Simulation summary

Task: estimate the PET-OMAD-S (machine-learned potential) result for rutile lead dioxide (+2.4% biaxial strain in the (100) plane).
Answer: lowest optical phonon at the zone centre (negative if imaginary) 83.93 cm⁻¹

Q: What does vdW-DF3-opt1 give for the sodium bismuth hafnium oxide NaBiHf2O6 [Imm2]?
A: The lowest optical phonon at the zone centre (negative if imaginary) is 13.74 cm⁻¹.

Q: What does r2SCAN give for the calcium tin nitride CaSnN2 [I-42d]?
A: The lowest optical phonon at the zone centre (negative if imaginary) is 155.1 cm⁻¹, the mean electronic relative permittivity is 5.758 and the long-wavelength refractive index (mean over directions) is 2.400.

Task: estimate the LDA result for O1-nickel dioxide (remark: doubtful: it relaxed to a cell whose proportions differ from the given one's by over 8%).
Answer: lowest optical phonon at the zone centre (negative if imaginary) 512.9 cm⁻¹

Task: estimate the PBEsol result for calcium disulfide [I4/mcm].
Answer: lowest optical phonon at the zone centre (negative if imaginary) 86.77 cm⁻¹, mean electronic relative permittivity 6.569 and long-wavelength refractive index (mean over directions) 2.563

Task: estimate the PBEsol result for InAlB2N4 [I-42m].
Answer: lowest optical phonon at the zone centre (negative if imaginary) 248.2 cm⁻¹, mean electronic relative permittivity 5.908, long-wavelength refractive index (mean over directions) 2.431 and birefringence (extraordinary less ordinary index) 0.072

Task: estimate the EAM (force field) result for CuZr2 [C2/m].
Answer: lowest optical phonon at the zone centre (negative if imaginary) 64.59 cm⁻¹

Task: estimate the HSE06 result for Ta5Si [R-3m] (remark: doubtful: the cells may differ in a second way, such as a distortion that only some of them made, so their differences needn't come from the stated change).
Answer: lowest optical phonon at the zone centre (negative if imaginary) -94.42 cm⁻¹

Task: estimate the PBEsol result for cesium arsenate [P6_3].
Answer: lowest optical phonon at the zone centre (negative if imaginary) 29.65 cm⁻¹, mean electronic relative permittivity 2.498, long-wavelength refractive index (mean over directions) 1.581 and birefringence (extraordinary less ordinary index) 0.017

Task: estimate the PBEsol result for Hg6S4SeTe [P3m1].
Answer: lowest optical phonon at the zone centre (negative if imaginary) 12.97 cm⁻¹

Q: What does r2SCAN give for Al3NPAs [Imm2] (+0.5% uniaxial strain along [010])?
A: The lowest optical phonon at the zone centre (negative if imaginary) is 113.0 cm⁻¹, the mean lattice thermal conductivity at 300 K is 24.76 W/(m K) and the mean lattice thermal conductivity at 300 K with a single isotope of each element is 24.76 W/(m K).

Q: What does r2SCAN give for Mg3CdSTe3 [R3m] (on the lattice of Mg3ZnSTe3)?
A: The lowest optical phonon at the zone centre (negative if imaginary) is 43.76 cm⁻¹, the mean electronic relative permittivity is 5.296, the long-wavelength refractive index (mean over directions) is 2.301 and the birefringence (extraordinary less ordinary index) is -0.052.

Q: What does PET-MAD-S 1.6+D3(BJ) (machine-learned potential) give for Be2PN3 [Cmc2_1]?
A: The lowest optical phonon at the zone centre (negative if imaginary) is 327.8 cm⁻¹, the mean lattice thermal conductivity at 300 K is 120.6 W/(m K) and the mean lattice thermal conductivity at 300 K with a single isotope of each element is 120.8 W/(m K).

Q: What does PET-OMAD-S (machine-learned potential) give for the scandium bismuth sulfide ScBiS3 [R3c] (-1.6% uniaxial strain along [1-100])?
A: The lowest optical phonon at the zone centre (negative if imaginary) is 58.44 cm⁻¹.

Q: What does SevenNet-0 (machine-learned potential) give for the calcium magnesium sulfide Ca2MgS3 [P-3m1]?
A: The lowest optical phonon at the zone centre (negative if imaginary) is 104.7 cm⁻¹.

Q: What does PBEsol give for NaLiAu2Pb2Te4 [P2] (-3% uniaxial strain along [100], other dimensions held)?
A: The lowest optical phonon at the zone centre (negative if imaginary) is 25.23 cm⁻¹.